Computed values

H interstitial in 3:1:2 (In:Hf:Zn) amorphous In-Hf-Zn oxide, mean over O sites bonded to 2 In + 1 Hf | r²SCAN (remark: a learned potential made the glass; not checked against measurements) | energy relative to the average O site (charge +1): -0.12 eV
H interstitial in 3:1:2 (In:Al:Zn) amorphous In-Al-Zn oxide, mean over O sites bonded to 3 In + 1 Al | r²SCAN (remark: a learned potential made the glass; not checked against measurements) | energy relative to the average O site (charge +1): 0.31 eV